Simulation summary

glassy Ge0.05Si0.11As0.27Te0.467Se0.103
functional: r2SCAN+D3
remark: a learned potential made the glass
formation energy: 0.0254 eV/atom

amorphous Sb20Sn5Te75
functional: r2SCAN+rVV10
remark: a learned potential made the glass
density: 5.877 g/cm³
Young's modulus: 21.9 GPa
mean coordination: 2.61
mean bond length: 2.902 Å
formation energy: 0.0237 eV/atom